DFT results

| compound | system | functional | remark | standard redox potential (vs. SHE) [V] |
|---|---|---|---|---|
| the aqueous half-reaction [CeF5(H2O)2]⁻ + e⁻ ⇌ [CeF5(H2O)]²⁻ + H2O | - | PBE0-D3(BJ)/SMD//B3LYP-D4 with 12 explicit outer waters | the method's mean absolute error on like measurements is 0.19 V | 0.81 |
| aqueous half-reaction [Ir(OH)5(H2O)]⁻ + e⁻ ⇌ [Ir(OH)5(H2O)]²⁻ | - | ωB97M-V/SMD//B3LYP-D4 with no outer waters and a literature proton hydration energy | this method missed its lab check; the method's mean absolute error on like measurements is 0.49 V | -0.36 |
| aqueous half-reaction [RuO2F(OH)(H2O)] + H2O + 2 H⁺ + 2 e⁻ ⇌ [RuF(OH)3(H2O)2] | - | PBE0-D3(BJ)/SMD//B3LYP-D4 with 12 explicit outer waters | the method's mean absolute error on like measurements is 0.19 V | 1.22 |
| aqueous half-reaction [Fe(C3H4N2)(H2O)5]³⁺ + e⁻ ⇌ [Fe(C3H4N2)(H2O)5]²⁺ | ligand, in any protonation state: imidazole | r²SCAN-D4/SMD//B3LYP-D4 with no outer waters and a literature proton hydration energy | the same calculation in ωB97M-V/SMD missed its lab check; the method's mean absolute error on like measurements is 0.26 V | 1.01 |